1. CoIrSrB2 (space group I-4m2): DFT-r2SCAN (remark: without LO-TO splitting) top zone-centre optical mode 674 cm⁻¹
2. AlGa2N2As (space group P3m1): DFT-PBEsol cell volume per atom 14.2 A^3/atom
3. Sn2CaN2 (space group R-3m): r²SCAN+D3(BJ) cell volume per atom 18.1 A^3/atom
4. LiNbO3-type ZnSnO3 (space group R3c), +3% biaxial strain in the (11-20) plane: EV93 mean electronic dielectric constant ε∞ 4.575, long-wavelength index of refraction (isotropic average) 2.139
5. GaCo (space group R-3m): DFT-PBEsol K0 202 GPa
6. Pb3HgS2Te2 (space group P3m1): B1WC computed smallest direct gap 1.520 eV
7. Zr3C2 (space group C2/m): optB86b-vdW (remark: doubtful: it includes the strain energy of another functional's geometry) formation energy from the elements -0.86 eV/atom
8. Pb3Sc4O9 (space group R-3): DFT-HSE06 computed smallest direct gap 3.384 eV
9. Rb2GeCl2Br4 (space group C2/m): PET-MAD-S 1.6+D3(BJ) (machine-learned potential) (remark: doubtful) lowest zone-center optical phonon frequency (negative if imaginary) 28.48 cm⁻¹
10. MgMo2S4 (space group Fd-3m): PBEsol+SOC density of states N(E) averaged over approximately EF ± 0.4 eV 1.008 states/eV per atom
11. Zn2SO (space group Pm): PBEsol+D3 effective mass of electrons 0.17 mₑ
12. I8BrCl3 (space group P1): r²SCAN+D3(BJ) (remark: doubtful: it relaxed to a cell whose proportions differ from the given one's by over 8%) mean electronic dielectric constant ε∞ 5.979, long-wavelength index of refraction (isotropic average) 2.445
13. LuAcO3 (space group Cm): optB88-vdW (remark: doubtful: it includes the strain energy of another functional's geometry) E_mix (ref. Ac2O3 and Lu2O3, both P-3m1) 86.09 meV per atom
14. RhIrBaO6 (space group P312), uniaxial strain ε = +0.5% along [0001]: SevenNet-0 (machine-learned potential) cell volume per atom 15.6 A^3/atom
15. BiZn2Ca2Sr2As3 (space group Cm): DFT-PBEsol (remark: doubtful: the gap is so narrow that the bands may be inverted) directionally averaged hole effective mass (harmonic mean) 0.127 mₑ
16. NaHI2 (space group I4/mcm): DFT (LDA) effective mass of electrons 0.25 mₑ
17. AuIrS2 (space group R-3m), +2% uniaxial strain along [0001]: DFT-HSE06 mean strain normal to the load axis -0.717 %
18. ScHf3Ti2 (space group Amm2): AM05 (remark: doubtful: it includes the strain energy of another functional's geometry) E_mix (ref. ScTi5 and ScHf5, both P-62m) 29.85 meV per atom
19. ordered Mg0.2Zn0.8Se (space group I-4): DFT (LDA) computed band gap 1.64 eV
20. YPd2Al (space group P63/mmc), at 9 GPa: DFT-r2SCAN lowest zone-center optical phonon frequency (negative if imaginary) 84.16 cm⁻¹
21. PtZr3Se8 (space group P-3m1), under 1.5 GPa pressure: HSE06+D3(BJ) cell volume per atom 22.0 A^3/atom
22. RuWTaTi (space group P4mm): N12-SX computed band gap 0.00 eV
23. ordered TiPtSn0.25Si0.75 (space group I-42m): DFT-HSE06 (remark: doubtful: it includes the strain energy of another functional's geometry) formation energy from the elements -1.07 eV/atom
24. ordered Sn0.25Ge0.625Si0.125 (space group P3m1): DFT-PBEsol lowest zone-center optical phonon frequency (negative if imaginary) 39.74 cm⁻¹